DFT (PBE) run on PbZrBa₂O₆ (space group P4/mmm, no. 123), -0.5% biaxial strain parallel to (110) finished: strain normal to the (110) plane = 0.311 %
DFT (PBEsol) run on LiInO (space group P4/mmm, no. 123), +1.5% biaxial strain parallel to (110) finished: strain normal to the (110) plane = -1.853 %